Computed values

[r2SCAN meta-GGA] Mo4B in P-4m2: calculated density = 9.71 g/cm^3, ΔE vs. competing phases = 4 meV atom⁻¹, E_coh per atom = 5.95 eV atom⁻¹, DOS at the Fermi level = 0.47 per eV per atom
[r²SCAN+U] CuOs2O6 in Immm: shear modulus = 107 GPa, E = 275 GPa
[r2SCAN meta-GGA] Rb4Ti2NH2OF15 in P1, #1: bulk modulus K = 21 GPa
[r2SCAN meta-GGA] CoAgSnGe2 in Pmmn, #59: calculated density = 8.06 g/cm^3, E_coh per atom = 3.65 eV atom⁻¹, DOS at the Fermi level = 0.384 per eV per atom
[r2SCAN meta-GGA] Zr2(CN2)N2 (11-20) in P6_3/mmc, #194: E_surf = 1.3 J/m^2
[r2SCAN meta-GGA] NiAs-type manganese arsenide: energy released on N2 uptake = 0.57 eV per molecule, N2 uptake by weight in the first reaction step = 10.8 %
[r2SCAN meta-GGA] Na4RuO4 in I4/m, #87: calculated density = 3.61 g/cm^3, ΔE vs. competing phases = 45 meV atom⁻¹
[G0W0@HSE06 with spin-orbit coupling] Ag2PbCdO4 in C2/m, #12, start: HSE06: G0W0 class margin = 1.64 eV, E_inv (G0W0, negative for inverted bands) = 1.64 eV
[r²SCAN+U] Li3CoMnGaMo2O8 in P2, #3: cell volume per atom = 10 Å3/atom
[r2SCAN meta-GGA] In6B in P-3m1, #164: net magnetization = 0.0 μ_B/atom
[r²SCAN+rVV10] LaSi3As5 in P-1, #2: cell volume per atom = 24 Å3/atom
[r2SCAN meta-GGA] Cr2Hg2C in P-3m1, #164: cell volume per atom = 15 Å3/atom
[r²SCAN+U] CuMn2F6 in C2/m, #12: computed Eg (direct) = 0.77 eV
[r²SCAN+U] CuFeInO4 in Cm, #8: cell volume per atom = 12 Å3/atom
[r2SCAN meta-GGA] V4ZnSi3 in I4/mcm, #140: max. atomic moment = 0.95 Bohr magnetons, Js = 0.00 T, absolute spin polarisation at the Fermi level = 0.00 %, FM stabilisation energy against the most favourable competing order = -16 meV per magnetic atom
[r2SCAN meta-GGA] CaSc2Rh3 in P4/mmm, #123: shear modulus = 50 GPa, E = 130 GPa
[PBEsol+DMFT at 600 K, paramagnetic] ordered MoOBr0.5Cl2.5 in P2_1, #4: max. local √⟨m_z²⟩ (DMFT) = 1.73 Bohr magnetons, largest long-lived local moment along one axis in paramagnetic DMFT = 0.89 Bohr magnetons, paramagnetic DFT+DMFT gap = 0.4 eV
[r2SCAN meta-GGA] LiAl2O4 in Fd-3m, #227: formation enthalpy = -2.7 eV atom⁻¹
[PET-MAD, harmonic, on a structure that the potential relaxed and DFT didn't] Sc2WN4 in Pnma, #62: MLIP-predicted lowest ω_opt(Γ) (< 0 if imaginary) = 71 1/cm, maximum phonon frequency at Γ from a machine-learned interatomic potential (no NAC) = 913 1/cm, lowest phonon frequency at cell-doubling wavevectors from a machine-learning potential (negative if imaginary) = 50 1/cm, frequency of the most unstable phonon mode with a machine-learned interatomic potential (negative, or 0 if all modes are stable) = 0 1/cm, maximum phonon frequency (machine-learning potential) = 923 1/cm, average phonon frequency from a machine-learning interatomic potential = 400 1/cm
[r²SCAN+rVV10] Sn2(PO4)F in P21/c: cell volume per atom = 16 Å3/atom
[r2SCAN meta-GGA] La4NiTi2N7 in Immm, #71: bulk modulus K = 136 GPa
[r²SCAN+rVV10] ordered ZnSnAs1.5P0.5 in P-3m1, #164: net magnetization = 0.0 μ_B/atom
[r2SCAN meta-GGA] Ti4VMoC3N3 in P6_3mc, #186: net magnetization = 0.0 μ_B/atom
[r²SCAN+U+rVV10] CoSbO3 in P2_1, #4: formation enthalpy = -1.4 eV atom⁻¹
[r2SCAN meta-GGA] In7Pa3O18 in P-1, #2: calculated density = 8.06 g/cm^3, ΔE vs. competing phases = 83 meV atom⁻¹, E_coh per atom = 5.63 eV atom⁻¹
[r2SCAN meta-GGA] Hf2Cu7 in P3m1, #156, no spin: calculated density = 10.86 g/cm^3, E_coh per atom = 4.56 eV atom⁻¹, DOS at the Fermi level = 0.459 per eV per atom
[r²SCAN+rVV10] Y2BiO5 in P2_1/c, #14: formation enthalpy = -2.9 eV atom⁻¹
[r2SCAN meta-GGA] LiLa3TiO7 in P2_1, #4: formation enthalpy = -3.5 eV atom⁻¹
[r2SCAN meta-GGA] Fe3GeH (221) in Pm-3m, #221: E_surf = 1.5 J/m^2
[r2SCAN meta-GGA] Au3IrOF4 in P-1, #2: formation enthalpy = -0.9 eV atom⁻¹
[PBEsol+DMFT at 600 K with a fixed double counting, paramagnetic] TiCo7 in Fm-3m, double counting: fixed, bands: pbesol, kelvin: 600: DMFT spectral gap in the paramagnetic state = 0.0 eV, effective mass enhancement from dynamical mean-field theory = 1.86, γ_DMFT per f.u. = 56.2 mJ/(mol K²), largest long-lived local moment along one axis in paramagnetic DMFT = 0.60 Bohr magnetons, max. local √⟨m_z²⟩ (DMFT) = 1.62 Bohr magnetons
[DFT (PBEsol)] Mo2MnAlGe5 in C2, #5: formation enthalpy = -0.2 eV atom⁻¹